Task: estimate the r2SCAN+rVV10 result for an m-Hf0.5Zr0.5O2 (010) slab in vacuum (P21/c, 6 cation layers) (alternating Hf and Zr planes, 1 × (2 N substituted for 3 O) per 27 Å² cell on each surface) (remark: not checked against measurements).
Answer: magnitude of the difference between its faces' vacuum levels 0.09 eV and change in ionisation energy from the bare film (from the bulk band edge, mean of both faces) -1.97 eV